First-principles data

* ordered In0.5Ga0.5S (P2_1/m), (010) biaxial strain, ε_∥ = +2.4%, ε_⊥ = 0: MACE-MPA-0 (machine-learned potential) (remark: without LO-TO splitting) highest zone-center phonon frequency 375 cm-1